Q: What does PBE+D3(BJ) give for a sheet of BiAsN₂F₂ (space group C2/c, #15) (2 monolayers)?
A: The ⟨dNN⟩ is 1.832 Å, the thickness between the outermost atoms is 10.87 Å and the average interlayer distance d is 6.152 Å.

Task: estimate the MACE-MPA-0 (machine-learned potential) result for In4GaBAl2Sb8 (space group Cm).
Answer: bulk modulus B 45 GPa